Simulation summary

CuSiO3 (Pmma), Nb substituting for Si, 1 in 8
functional: mBEEF
remark: not the ground state
total spin moment m<sub>s</sub> of the cell: 7 μ_B
highest spin moment of any atom: 0.682 μ_B

tetragonal silver indium telluride (I-42d), point defect Re<sub>Ag</sub>, 1 in 10
functional: r²SCAN+D3(BJ)
remark: doubtful: the moment doesn't fit the electron count, so bands are partly filled on this k-mesh
total spin moment m<sub>s</sub> of the cell: 1.75 μ_B
highest spin moment of any atom: 0.881 μ_B

monoclinic CoLaN<sub>3</sub> (C2/m), point defect Fe<sub>Co</sub>, 25% Fe
functional: WC
total spin moment m<sub>s</sub> of the cell: 1 μ_B
highest spin moment of any atom: 0.914 μ_B

cubic CrNaCs<sub>2</sub>F<sub>6</sub> (Fm-3m), neutral point defect Vac<sub>Cs</sub>, 40-atom cell
functional: DFT (PBEsol)
total spin moment m<sub>s</sub> of the cell: 11 μ_B
highest spin moment of any atom: 2.489 μ_B

monoclinic HfLa<sub>2</sub>O<sub>5</sub> (C2/c), point defect Cl<sub>O</sub> (site 1 of 3), 2.5% Cl
functional: DFT (r2SCAN)
total spin moment m<sub>s</sub> of the cell: 1 μ_B
highest spin moment of any atom: 0.054 μ_B

Cd4Al6O12S (I-43m), neutral Al vacancy, 46-atom cell
functional: PBEsol+SOC
total spin moment m<sub>s</sub> of the cell: 3 μ_B
highest spin moment of any atom: 0.515 μ_B
maximum absolute site-resolved orbital moment m<sub>orb</sub>: 0.002 μ_B

orthorhombic GaMg<sub>2</sub>PN<sub>4</sub> (Pmn2<sub>1</sub>), point defect Cu<sub>Mg</sub>, 12.5% Cu
functional: DFT (PBEsol)
total spin moment m<sub>s</sub> of the cell: 1 μ_B
highest spin moment of any atom: 0.386 μ_B

tetragonal SrHfO3 (I4/mcm), Ti substituting for Sr, 1 in 8
functional: SCAN+rVV10
total spin moment m<sub>s</sub> of the cell: 2.002 μ_B
highest spin moment of any atom: 1.653 μ_B